r2SCAN+rVV10 gives the band of the bend of OH bonded to Hf and Si (the higher in wavenumber of 2 such; one mode per cell) at the reacting site before the step Hf-O-H* + SiMe3(NMe2) → Hf-O-SiMe3* + HNMe2 (earlier: HfCl4 binds at O-H and loses Cl as HCl, then H2O replaces the grafted group's Cl with OH, releasing HCl (three times)) on low-cristobalite SiO₂(101) (single-silanol coverage: 4.9 nm⁻²) (1.6 nm² cell) a relative contribution of the named vibration to the band of 79 %.
RPBE at r2SCAN's lattice predicts that Mn on Ga's site next to Si on Ga's site in wurtzite GaN in P63mc (charge +1, Cs symmetry) has an average Si–N bond length over 4 bonds to the defect Si of 1.776 angstrom.
DFT (LDA) predicts that Be-Hf co-doped h-BN-like GaN (12.5% Be, 12.5% Hf of cation sites), constrained to be planar (stress-free, one quasi-random Ga36Be6Hf6N48 cell) (remark: not checked against measurements) has an energy relative to the wurtzite phase of 319.6 meV per formula unit.
RPBE predicts that V_O defect in the interface region of a-Hf₀.₅Zr₀.₅O₂ on a-SiO₂ (1.2 Å into the amorphous Hf0.5Zr0.5O2 from interface 1, total charge 0, reaction: the O vacancy + H2 → 2 H on its cations) (remark: one path at one site in one model; the H2 is bound to the site; the start differs between HSE06 and r2SCAN; not checked against measurements) has a forward barrier height of 0.17 eV and an energy change of the reaction (products minus reactants) of -1.57 eV.
RPBE ΔSCF on r2SCAN+rVV10 geometries gives a W atom (in ClO2W; bonded to 2 O and Cl, and to Cu of the surface) of reacted WO2Cl2 (split into ClO2W (on Cu) and Cl (on Cu)) on bare Cu(111) (coverage 1.14 per nm²) (remark: not checked against measurements; other products may be lower; less sure for a transition metal in a compound) a work-function-corrected W 4f7/2 BE shift (adsorbate-free surface Φ added) relative to W coordinated by 2 O and 2 Cl in gas-phase WO₂Cl₂ of -4.43 eV.
HISS predicts that a near-interface V_Si for SiO₂ on polar-face 4H-SiC (model 4) (1.3 Å into the 4H-SiC from interface 2, the C face, (000-1), of 4H-SiC against SiO2, at a site bonded to 4 C, Fermi level at the VBM of 4H-SiC, against Si) (remark: one site in one model; the defect moves or rebonds away from this site; includes a wider rearrangement of the stack; not checked against measurements) has a ΔH_f (q = +2) of 0.11 eV.
rev-vdW-DF2 predicts that H₂O/Ru(101̄5) precovered with p-cymene at a density of 0.6 nm⁻² (1.69 nm² cell, cymene: p-cymene) (remark: this method missed its lab check on clean surfaces; the search may have missed a lower arrangement of the layer; the clean surface's cell may differ in width) has a weakening of adsorption relative to the clean surface (positive if weaker) of 0.02 eV.
DD-r2SCAN gives interstitial Ta in α-Al2O3 in R-3c (net spin 1 μB at charge +4 and 0 μB at charge +3) (remark: the same atoms are lower as another defect; a lower electronic state was found; an unsure charge correction; such values missed their lab check) a relaxation energy in charge state +4, from the equilibrium geometry of charge state +3 of 1.55 eV and a relaxation energy in charge state +3, from the equilibrium geometry of charge state +4 of 2.57 eV.
r2SCAN on r2SCAN+rVV10 geometries gives the reaction Si-O + HBr → Si-Br + H-O of one molecule with one Si-O bond in amorphous SiO2 with one OH group to six Si (modelled as Si36O75H6) (at one 1.61 Å bond picked for a low product, with the attacked Si bonded to 4 O, and the leaving O to 2 Si at an angle of 141° to the bond) (remark: not checked against measurements; the glass is a bond-switching model) an initial-state energy (molecule next to the bond) referenced to the free gas and the bare glass of 0.17 eV.
DFT-r2SCAN predicts that a Ga atom (bonded to 5 O; 3.66 Å from the defect) at an O vacancy holding one H (charge -1; as H on metal; the missing O was bonded to 2 Ga and 2 Zn; nearest metals Ga at 1.6 Å, Zn at 1.7 Å, Zn at 2.0 Å, Ga at 2.5 Å and Zn at 3.4 Å) in amorphous InGaZnO4 (cooled at 3 K/ps) (remark: such values missed their lab check; a learned potential made the glass; it may ionize in a larger cell; metals trap two of the electrons, and in HSE06 such forms are almost never as stable as charge +1) has a quadrupole interaction constant C_Q of the ⁷¹Ga nucleus of 5.9 MHz and an asymmetry parameter η of the electric field gradient tensor of 0.66.
r2SCAN+rVV10//rev-vdW-DF2 gives solid C8H18Cl2N2Sb2 (SMILES CC(C)(C)[N]1[Sb]2([Cl])=[Sb]1([Cl])[N]2C(C)(C)C) (molecular crystal, space group P21/c, 12 formula units per primitive cell) (remark: the same calculation in rev-vdW-DF2 missed its lab check on differences between like compounds; the crystal's bond lengths may be wrong, to judge by measurements; the molecule's bonding changes as it leaves the crystal; the crystal's structure is less sure, from a coarse mesh) a static sublimation energy without vibrational contributions of 111.3 kJ/mol and a heat of sublimation at 298 K (approximated as static energy − 2RT) of 106.3 kJ/mol.
PBE0-D3(BJ)/SMD//B3LYP-D4 gives the aqueous cleavage of the In-Sb bond of In(OH)2(H2O)-SbH2 (a cluster model of InSb) by acid hydrolysis with H3O⁺ (3 further explicit waters, etchant at 1 mol/L, hydrolysis) (remark: this method missed its lab check; includes the metal's uptake of water; the metal may hold too few waters) a Gibbs free energy change ΔG on going from the separated reactants to the second TS (In–Sb scission) at 25 °C of 58.0 kJ/mol and a product-complex free energy at 25 °C, referenced to the free reactants of 38.9 kJ/mol.